Simulation summary

Crystal & Space group & Case & experiment & Theory & Remark & Result \\
\hline
Al$_{3}$NiRhPt & P4mm, tetragonal & [110] axis strained uniaxially by +1.2% & - & r²SCAN & - & mean transverse strain -0.414 % \\
SO3 & P21/c & +3% biaxial strain in the (001) plane & - & HSE06+D3(BJ) & - & onset of strong absorption (10 per μm) 8.276 eV; reflectance at 589 nm 5.539 %; refractive index at 589 nm 1.616; extinction coefficient at 589 nm 0.000; refractive index at 193 nm 1.786; extinction coefficient at 193 nm 0.000 \\
Ni$_{2}$VSi$_{3}$ & I-42d, tetragonal & - & - & LDA & - & magnetic moment 0.00 μB per atom \\
manganese diselenide & P-3m1, trigonal & ferromagnetic alignment & MnSe2 (P-3m1): saturation moment per atom = 1.3 μB (monolayer, film, approximate, MBE-grown on GaSe-seeded GaAs) & HSE06 & - & magnetic moment 1.01 μB per atom \\
K2TeCl4Br2 & I4/mmm & - & - & PET-MAD-S 1.6 (machine-learned potential) & - & formation energy -1.39 eV per atom \\
PdTa & P4/nmm, tetragonal & +2% axial strain along [100] at fixed cross-section & - & EAM (force field) & - & energy relative to the unstrained cell 4.166 meV/atom; uniaxial stress, positive in tension 3.837 GPa \\
InScTeS$_{5}$ & P1, triclinic & - & - & PBEsol & - & density 3.400 g/cm³; mean distance to the nearest neighbour 2.413 Å; lattice constant a 6.528 Å; lattice constant b 6.607 Å; lattice constant c 6.684 Å; mean distance from the Sc site to its 4 nearest neighbours 2.494 Å \\
AlAuV$_{4}$C$_{2}$ & P-6m2, hexagonal & - & - & RPA@r2SCAN & - & formation energy -0.47 eV per atom \\
Fe$_{2}$P$_{2}$N$_{3}$Br$_{3}$ & P1, triclinic & - & - & GW (G0W0 from r2SCAN) & doubtful & calculated smallest direct gap 0.727 eV \\
H$_{2}$Mn$_{2}$O$_{3}$ & P-3m1, trigonal & - & - & rev-vdW-DF2 & not the ground state & density 3.926 g/cm³; mean distance to the nearest neighbour 1.501 Å; lattice constant a 3.236 Å; lattice constant c 7.458 Å; mean distance from the Mn site to its 6 nearest neighbours 2.212 Å \\
InCdAg$_{6}$ & P4/mmm, tetragonal & - & - & HSE06 & - & calculated band gap 0.00 eV \\
In$_{5}$BP$_{3}$Sb$_{3}$ & P3m1, trigonal & - & - & MACE-MPA-0 (machine-learned potential) & - & lowest optical phonon at the zone centre (negative if imaginary) -257.1 cm⁻¹ \\